{"compound": "Mo2ReS8Sn", "space_group": "Amm2", "method": "HSE06+D3(BJ)", "remark": "doubtful: it includes the strain energy of another functional's geometry", "total energy with respect to the Pmm2 configuration with 57% unlike-atom pairs [meV/atom]": -9.604}